GGA-PBEsol gives ordered ZnS₀.₂Se₀.₄Te₀.₄ (Imm2, orthorhombic) a mean electron mass of 0.10 m_e.

revTPSS gives GaAl3N4 (P-43m) (remark: doubtful: the result may have an error that comes from the set-up or the analysis) a mean electron mass of 0.34 m_e.